Computed values

A surface Mo atom (bonded to H and 10 Mo, and to Si of the adsorbate; level with the adsorbate-free surface's top heavy atom; one of 3 alike) beside the adsorbed product of the step SiH4 → SiH3* + H* on clean Mo(110) (0.89 nm⁻² coverage) was studied in RPBE ΔSCF on r²SCAN+rVV10 geometries (remark: its lab check passed, but had no case like this; the product may have lower forms), where its core-level Mo 3d5/2 binding energy (from the Fermi level, calibrated to one measured line) equals 227.65 eV and its core-level Mo 3d5/2 binding-energy shift (relative to the substrate's own line) equals -0.24 eV.